Computed values

[r2SCAN+rVV10] Pm-3m PrCd(100) on Fm-3m TaN(100): work of separation = 2.11 J/m², shortest distance across = 2.41 Å, contact potential = -0.300 eV
[DFT (r2SCAN)] Pt3Ta on amorphous HfO2 (remark: a learned potential made the glass): work function of the parted electrode = 4.73 eV, unrelaxed work of separation = 2.14 J/m²
[r2SCAN+rVV10 with HSE06 band edges] rubidium oxide (100)/CZTS(100) heterojunction: valence offset (film less substrate) = 0.00401 eV, conduction offset (film less substrate) = 1.42 eV
[r2SCAN+rVV10 with HSE06 band edges] single-layer platinum diselenide on a tantalum carbide (100) electrode (remark: this method failed a lab check: a barrier's change between two contacts, against spectra): electron barrier = 0.585 eV, hole barrier = 1.16 eV
[a dielectric-dependent hybrid + SOC] interface of YLuO3 with Ba0.5Sr0.5Hf0.25Ti0.75O3, strained to YLuO3 (001) (remark: this method failed a lab check: barrier for electrons): electron barrier from the first layer into the second = -3.17 eV
[r2SCAN+rVV10] NdMg2(110) on tantalum diboride (10-11): work of separation = 2.71 J/m², shortest distance across = 2.45 Å, contact potential = -1.23 eV
[r2SCAN+rVV10 with HSE06 band edges] I-42m Cu2CdGeSe4(001) on F-43m ZnSe(100): valence offset (film less substrate) = -0.0302 eV, conduction offset (film less substrate) = -1.54 eV
[r2SCAN+rVV10] monoclinic molybdenum dioxide (10-1) on Sr3P4(010) (remark: this method failed a lab check: work of separation): work of separation = 1.30 J/m²
[DFT (r2SCAN)] NaCa4B3N6 (Im-3m): electronic permittivity by r2SCAN = 3.98
[r2SCAN with HSE06 band edges] titanium nitride contact on InGaP2(001) (remark: this method failed a lab check: a barrier's change between two contacts on one III–V crystal; this method failed a lab check: a barrier's change between two nitrides or other such compounds on Si or Ge): electron barrier = 1.06 eV, hole barrier = 0.677 eV
[r2SCAN+rVV10] ZrMo2(111) on niobium pentoxide (100): shortest distance across = 2.12 Å, interface dipole = -1.35 eV
[r2SCAN+rVV10] ZrSe3 on GaSe: binding energy = 14.2 meV/Å², spacing = 3.54 Å, interface dipole = 0.0145 eV
[r2SCAN+rVV10] triiron silicide (110) on cubic lanthanum aluminate (110) (remark: this method failed a lab check: work of separation): work of separation = 1.67 J/m²
[r2SCAN+rVV10] SrGa4(112) on α-W(100): work of separation = 3.75 J/m², shortest distance across = 2.61 Å, contact potential = -0.611 eV
[r2SCAN+rVV10] Sb(0001) on NaCl(110) (rock salt structure) (remark: this method failed a lab check: a work of adhesion's change between two substrates): work of separation = 0.260 J/m², work of adhesion (at most twice the metal's surface energy) = 0.259 J/m², contact angle = 97.8 degrees
[r2SCAN+rVV10 with HSE06 band edges] niobium(110)/silver selenate (011) stack (remark: this method failed a lab check: a barrier's change between two metals on one substrate): electron barrier = 0.307 eV, hole barrier = 1.73 eV
[r2SCAN+rVV10 with HSE06 band edges] 1L-tin monosulfide/1L-PbBi2Te4: electron barrier from the lower sheet into the upper = 1.87 eV
[r2SCAN+rVV10 with HSE06 band edges] Fe(110) on La-ended La2SiO5(010) (X1 oxyorthosilicate structure): electron barrier = 2.21 eV
[r2SCAN+rVV10] SrPd5(0001) on Sc3InN(100), lattice match 3: work of separation = 4.11 J/m², shortest distance across = 2.16 Å, contact potential = 1.75 eV
[DFT (r2SCAN)] PrRu2Ge2 (I4/mmm): bulk modulus = 132 GPa
[r2SCAN+rVV10] 1L-MoSTe/1L-tungsten diselenide: binding energy = 17.9 meV/Å², spacing = 3.74 Å, interface dipole = -0.0718 eV
[DFT (r2SCAN)] Sc3ZnN2 (P6_3/mmc), (10-10) slab: surface energy = 1.21 J/m²
[HSE06 + SOC] interface of Si1−xGex (x = 0.9375) with Si1−xGex (x = 0.40625), strained to Si (001): electron barrier from the first layer into the second = -0.224 eV, hole barrier from the first layer into the second = 0.557 eV, theoretical first layer's gap = 0.498 eV, theoretical second layer's gap = 0.831 eV
[r2SCAN+rVV10] titanium nitride (100) on ruthenium monosilicide (100) (remark: this method failed a lab check: work of separation): work of separation = 2.25 J/m²
[r2SCAN+rVV10 with HSE06 band edges] CaZnF4(001)/SrZnF4(001) heterojunction: valence offset (film less substrate) = 0.0302 eV, conduction offset (film less substrate) = 0.197 eV
[r2SCAN+rVV10] tungsten disilicide (001) on molybdenum disilicide (001): work of separation = 5.73 J/m², shortest distance across = 2.61 Å, contact potential = 0.00734 eV
[DFT (r2SCAN)] Nb0.8Ca0.2O2.2/gallium nitride (remark: a learned potential made the glass): insulator density = 3.42 g/cm³, insulator's optical permittivity = 3.33
[r2SCAN+rVV10] single-layer tin diselenide on a titanium(10-10) electrode (remark: the sheet didn't stay whole): unrelaxed work of separation = 7.14 J/m², spacing = 1.28 Å, work function of the contact = 4.02 eV, change of vacuum level on adding the sheet = 1.54 eV
[HSE06 + SOC] interface of InxGa1−xAs (x = 0.0625) with Al0.625Ga0.375As0.9375Sb0.0625, strained to AlAs0.9375P0.0625 (110): electron barrier from the first layer into the second = 0.320 eV, hole barrier from the first layer into the second = 0.241 eV, theoretical first layer's gap = 1.20 eV, theoretical second layer's gap = 1.76 eV
[r2SCAN+rVV10] InGaP2(100) [zincblende (110)] on lutetium titanate (110): work of separation = 0.422 J/m², shortest distance across = 1.63 Å, interface dipole = 0.0576 eV
[r2SCAN+rVV10] barium oxide (100) on bismuth oxide (10-1): work of separation = 0.658 J/m², shortest distance across = 2.21 Å, interface dipole = -1.22 eV
[DFT (r2SCAN)] Ti3Hf2BN4 (C2/m): energy of formation = -1.67 eV per atom